Calculated properties

DFT (PBE) run on AlIn2N3 (P-3m1) finished: Voigt–Reuss–Hill shear modulus = 104.9 GPa, Young's modulus (Voigt–Reuss–Hill average) = 264.5 GPa, c11 = 333.7 GPa, c12 = 129.8 GPa, c13 = 83.44 GPa
DFT (PBE) run on MoSSe, sheet (remark: doubtful) finished: conduction band minimum below the vacuum level = 4.44 eV
PET-OMAD-S+D3(BJ) (machine-learned potential) run on InGaTe2 (P-6m2) finished: Voigt–Reuss–Hill shear modulus = 14.04 GPa, Young's modulus (Voigt–Reuss–Hill average) = 36.82 GPa, c11 = 62.41 GPa, c12 = 23.12 GPa, c13 = 17.23 GPa, c33 = 53.58 GPa
DFT (PBEsol) run on LiV2O4 spinel, -3% uniaxial strain along [001] finished: crystal density = 4.289 g/cm³, mean NN distance = 1.907 Å, shortest V–neighbor distance in the first coordination shell = 1.946 Å, maximum first-shell V–neighbour separation r_max = 1.964 Å, mean transverse strain ε_trans = 1.002 %
vdW-DF-cx run on MgZnSe2 (P3m1), -1.6% biaxial strain in the (0001) plane finished: lowest q = 0 optical phonon frequency ν_opt (minus sign if imaginary) = 57.80 cm⁻¹
DFT (PBE) run on sodium manganese(III) oxide (P-1), -0.5% uniaxial strain along [001] finished: net spin moment = 0.00 Bohr magnetons per atom
DFT (PBEsol) run on molybdenum monoarsenide (I4_1md) finished: average volume per atom = 15.9 Å³/atom
DFT (PBEsol) run on CrZrHfN3 (P3m1) finished: average DOS within approximately ±0.4 eV of the Fermi level = 0.287 states/eV per atom, maximum site-projected spin moment = 1.832 μ_B
PET-OMat-S (machine-learned potential) run on Si6CGe5 (P3m1), +1.6% biaxial strain in the (0001) plane, other dimensions held finished: elastic strain energy = 5.868 meV/atom, average in-plane stress (tensile positive) = 2.862 GPa
PET-OMat-S (machine-learned potential) run on SnGe3Si2N8 (Imm2), +2% biaxial strain in the (001) plane finished: elastic strain energy = 8.983 meV/atom, average in-plane stress (tensile positive) = 6.793 GPa
DFT (PBE) run on MoRuN2 (Cmc21) finished: unit-cell edge length a = 5.689 Å, b = 9.756 Å, c-axis lattice parameter = 5.805 Å, crystal density = 9.278 g/cm³, mean NN distance = 2.060 Å, shortest Mo–neighbor distance in the first coordination shell = 2.061 Å
DFT (PBE) run on Ge2BiSbTe5 (R3m) (remark: doubtful: it includes the strain energy of another functional's geometry) finished: formation energy per atom = -0.12 eV atom⁻¹
DFT (PBEsol) run on Ga5AlN6 (Cm), -3.6% biaxial strain in the (001) plane finished: unit-cell edge length a = 11.26 Å, b = 3.056 Å, c-axis lattice parameter = 7.713 Å, crystal density = 5.945 g/cm³, mean NN distance = 1.898 Å, shortest Al–neighbor distance in the first coordination shell = 1.871 Å
HSE06 hybrid DFT run on Sr2HfGeO6 (Fm-3m) finished: theoretical minimum vertical band gap = 5.912 eV
DFT (PBEsol) run on Nb3VO8 (Cmmm), +2.4% uniaxial strain along [001] finished: net spin moment = 0.28 Bohr magnetons per atom
r2SCAN meta-GGA run on Ge5SiN8 (I-4), -1% biaxial strain in the (001) plane finished: unit-cell edge length a = 6.698 Å, c-axis lattice parameter = 6.781 Å, crystal density = 5.494 g/cm³, mean NN distance = 1.800 Å, shortest N–neighbor distance in the first coordination shell = 1.750 Å, maximum first-shell N–neighbour separation r_max = 1.854 Å